With r2SCAN+U, we obtain for Ni2TiO4 (Cmmm) a mass density of 5.17 g cm⁻³ and a decomposition energy (negative if stable) of 99 meV atom⁻¹.
With DFT-r2SCAN, we obtain for CaFe2Si2 (I4/mmm) a mass density of 4.37 g cm⁻³, a decomposition energy (negative if stable) of 33 meV atom⁻¹, an E_coh per atom of 4.50 eV atom⁻¹ and a D(E_F) of 0.37 per eV per atom.
Calculations on the (1 2 1) face of LaMoO3 (Pnma, #62) with DFT-r2SCAN yield a surface energy σ of 1.43 J/m^2.
Calculations on Pd2NiIn (Fm-3m, #225) (u: 4.5, double counting: fixed, kelvin: 600) with PBEsol+DMFT at 600 K with U = 4.5 eV and a fixed double counting, paramagnetic yield a DMFT gap in the paramagnetic phase of 0.0 eV, a DMFT mass enhancement of 1.30, an electronic specific heat coefficient γ per formula unit from dynamical mean-field theory of 6.7 mJ/(mol K²), a maximum persistent local magnetic moment along one axis in the paramagnetic state (DMFT) of 0.20 Bohr magnetons and a largest instantaneous local magnetic moment along one axis from DMFT of 1.02 Bohr magnetons.
Calculations on HgGe2Bi2 (P-3m1) with r2SCAN+rVV10 yield a formation enthalpy of 0.18 eV atom⁻¹.
With DFT-HSE06, we obtain for Sn3O4 (C2/m) a computed E_g^dir of 2.53 eV and a computed band gap with SOC of 1.81 eV. Experiment gives Sn3O4 (phase not stated) an optical gap of 2.73 eV (microwave-hydrothermal flower-like microspheres).
Calculations on Ga2V4S7 (R3m, #160) with DFT-HSE06 yield a computed E_g^dir of 1.53 eV.
Calculations on MgMoO3 (Cmcm, #63) with r2SCAN+U yield a magnetic moment of 0.00 μB per atom.
Calculations on W2MoO7 (P1) with r2SCAN+U+rVV10 yield a magnetic moment of 0.25 μB per atom.
Calculations on RbKS2 (P-62m) with r2SCAN+rVV10 yield an incompressibility of 20 GPa.
With evGW0, we obtain for RbK2Na6Sb3 (P-3m1) a computed bandgap energy of 2.12 eV.
With DFT-r2SCAN, we obtain for MnTiTe2 (R-3m, #166) a computed bandgap energy of 0.09 eV.
With DFT-r2SCAN, we obtain for SrMg2O3 (Cmcm, #63) a volume per atom of 12.6 Å³ per atom.
Calculations on AuScO (Pbam, #55) with r2SCAN+rVV10 yield a magnetic moment of 0.00 μB per atom.
With DFT-r2SCAN, we obtain for the (101) surface of HfMnGe (Pnma) a surface energy σ of 2.12 J/m^2.
With DFT-r2SCAN, we obtain for TaMoCrC (P4/nmm) a mass density of 10.90 g cm⁻³, a decomposition energy (negative if stable) of 31 meV atom⁻¹, an E_coh per atom of 6.49 eV atom⁻¹ and a D(E_F) of 0.30 per eV per atom.
Calculations on α-quartz-type BPO4 with r2SCAN0 yield a computed bandgap energy of 10.71 eV.
With DFT-r2SCAN, we obtain for Mn2CrO6 (P42/mnm, #136) a mass density of 5.16 g cm⁻³, a decomposition energy (negative if stable) of 14 meV atom⁻¹ and an E_coh per atom of 5.05 eV atom⁻¹.
Calculations on NbSeF2 (P-1, #2) with r2SCAN+rVV10 yield a magnetic moment of 0.00 μB per atom.
Calculations on the (112) surface of ZrFeCo4Al2 (P4/mmm) with DFT-r2SCAN yield a surface energy σ of 2.27 J/m^2.
Calculations on HfNb4N3 (I4/mmm) with DFT-PBEsol yield an incompressibility of 266 GPa.
With DFT-r2SCAN, we obtain for LaHf4Mo2 (Immm) a mass density of 11.01 g cm⁻³, a decomposition energy (negative if stable) of 200 meV atom⁻¹, an E_coh per atom of 5.68 eV atom⁻¹ and a D(E_F) of 0.98 per eV per atom.
Calculations on Li15Mn4O(PO4)3P4 (P-42m) (transition: Néel) with HSE06 fit to orders yield a molecular-field Néel point (HSE06 fit to ordered spin states) of 1164 K, a paramagnetic Curie temperature θ_p by energy-mapping analysis with HSE06 of -2123 K, a HSE06 spin-wave bandwidth from exchange constants fitted to magnetic orderings of 120 meV and a magnon speed from a fit to HSE06 energies of magnetic configurations of 33.7 km/s.
With DFT-HSE06, we obtain for ZnGe2(NH3)2(CH3)2SeS3 (P1, #1) a formation enthalpy of -0.37 eV atom⁻¹.